Computed values

r²SCAN+rVV10 predicts that the reaction PH3(g) → PH2* + H* (dissociative adsorption) at two bonded surface atoms (bare Ge and bare Ge) on otherwise hydrogen-terminated Ge(110) surface (1.36 nm² cell) (remark: not checked against measurements) has a ΔE<sub>ads</sub> before reaction (negative if bound) of -0.87 eV and a reaction energy from separated reactants to product of -1.65 eV.
HSE06 on r²SCAN geometries gives an O atom (bonded to 2 In and 1 Ga; 3.57 Å from the defect) at interstitial H (charge +1; as a hydroxyl; nearest metals In at 2.5 Å, In at 2.6 Å, In at 2.7 Å, Zn at 2.9 Å and Ga at 3.2 Å) in amorphous InGaZnO<sub>4</sub> with a low mass density of 4.75 g cm⁻³ (remark: such values missed their lab check; a learned potential made the glass) a ¹⁷O quadrupole coupling constant (C_Q) of 5.20 MHz.
r²SCAN-D4//ωB97X-D3(BJ) predicts that the ion-pair process e⁻ + CF<sub>3</sub>CO → [CF<sub>3</sub>]⁻ + [CO]⁺ + e⁻ (gas phase) (parent molecule: trifluoroacetyl radical) (remark: not checked against measurements) has a thermochemical reaction threshold ΔE(0 K) of 12.77 eV.
ωB97M-V//ωB97X-D3(BJ) gives gaseous MnBr(CO)5 (name: bromopentacarbonylmanganese) (remark: not checked against measurements) an electron affinity (adiabatic) of 1.30 eV and an anion vertical detachment energy of 2.16 eV.